near-interface Al_In in an a-Al<sub>2</sub>O<sub>3</sub>/a-In<sub>3</sub>GaZn<sub>2</sub>O<sub>8</sub> stack, d = 0.7 Å from interface 1 into a-In<sub>3</sub>GaZn<sub>2</sub>O<sub>8</sub>, local coordination 5 × O by HISS (remark: one site in one model; shallow levels aren't counted) → stable charge across the gap of amorphous In3GaZn2O8 0.00 e
interstitial gallium near the interface between amorphous HfO<sub>2</sub> and the underlying amorphous In<sub>3</sub>GaZn<sub>2</sub>O<sub>8</sub>, 0.1 Å into the amorphous HfO2 from interface 2, bonded to 5 O at charge +3 by HISS (remark: one site in one model; shallow levels aren't counted; includes a wider rearrangement of the stack) → stable charge across the gap of amorphous In3GaZn2O8 3 e